DFT results

r²SCAN run on yttrium gold sulfide (Y4AuS2) (#63) finished: C11 = 136 GPa, C12 = 68.8 GPa, C13 = 42.3 GPa, C22 = 125 GPa, C23 = 53.9 GPa, C33 = 144 GPa
r²SCAN+U run on copper iron fluoride (CuFeF5) (#2) finished: mean atomic volume = 13 Å³ per atom
r²SCAN run on La-Y-Au compound LaY3Au2 (#26) finished: σ_abs/V for a small spherical nanoparticle in water at λ = 400–700 nm = 22 μm²/μm³, σ_abs/V for a small spherical nanoparticle in water at λ = 700–1350 nm = 5.3 μm²/μm³
r²SCAN run on Y-Zn-Al compound Y2Zn15Al2 (#166) finished: σ_abs/V for a small spherical nanoparticle in water at λ = 400–700 nm = 7.6 μm²/μm³, σ_abs/V for a small spherical nanoparticle in water at λ = 700–1350 nm = 3.3 μm²/μm³
r²SCAN run on lanthanum palladium gallium silicide (LaPd2GaSi) (#129) finished: resistivity–mean free path product along the worst axis = 19.7 ×10⁻¹⁶ Ω m²
r²SCAN+rVV10 run on C7H14Cl2N4O2Zn (P-1) finished: energy above the convex hull = 228 meV per atom, cohesion energy = 4.21 eV atom⁻¹, ρ_calc = 1.78 g/cc
r²SCAN+rVV10 run on AuCs2I6Br (#139) finished: modulus of the bromine nuclear quadrupole coupling e²Qq/h = 568 MHz, highest ν_NQR(Br) = 284 MHz
r²SCAN+rVV10 run on C12H12CoN10O2 (#41) finished: C44 = -0.1 GPa, C55 = 7.5 GPa, C66 = 28.4 GPa
r²SCAN run on scheelite-type silver pertechnetate finished: m_h (∥ ab) = 2.0 m0, effective mass of holes in the c direction = 34 m0
r²SCAN+rVV10 shifted to the HSE06 gap run on ZrBa2SeS3 (#71) finished: real part of the refractive index for E ∥ a at 589 nm = 2.87, n (E ∥ b, λ = 589 nm) = 2.98, real part of the refractive index for E ∥ c at 589 nm = 2.84
r²SCAN run on V-Co-Rh-Ga compound VCoRhGa (#216) finished: Im ε_inter at ħω = 3 eV = 28, Im ε_inter at ħω = 5 eV = 10
r²SCAN+rVV10 shifted to the HSE06 gap run on Sr(HSeO3)2 (P-1) finished: long-wavelength index of refraction = 1.76, optical permittivity ε_opt = 3.11, real part of the complex refractive index at 589 nm = 1.79, static electronic birefringence = 0.140, birefringence at 589 nm = 0.149, Abbe number V_d = 41
r²SCAN run on MoNd2Te4O14 (#2) finished: energy offset between the first and second valence bands = 0.03 eV
r²SCAN+rVV10 shifted to the HSE06 gap run on cesium actinium bismuth oxide (Cs3AcBi2O6) (#164) finished: long-wavelength index of refraction = 1.93, optical permittivity ε_opt = 3.74, real part of the complex refractive index at 589 nm = 1.99, static electronic birefringence = 0.044, birefringence at 589 nm = 0.055, Abbe number V_d = 21
r²SCAN run on Ti-V-W compound TiVW4 (#12) finished: modulus of the vanadium nuclear quadrupole coupling e²Qq/h = 1.90 MHz, highest ν_NQR(V) = 0.406 MHz
r²SCAN+rVV10 run on CsLiAuSb (R3m) finished: σ_abs/V for a small spherical nanoparticle in water at λ = 400–700 nm = 11 μm²/μm³, σ_abs/V for a small spherical nanoparticle in water at λ = 700–1350 nm = 3.1 μm²/μm³